Computed values

Formula & Space group & Case & Method & Volume [Å^3/atom] \\
\hline
ordered Hf$_{0.5}$Zr$_{0.5}$N & P$\bar{6}$m2, hexagonal & - & PBE & 11.9 \\
ordered MgGa$_{0.5}$Al$_{1.5}$O$_{4}$ & C2/m, monoclinic & under biaxial strain of -1.6% in the (100) plane & PBE & 9.6 \\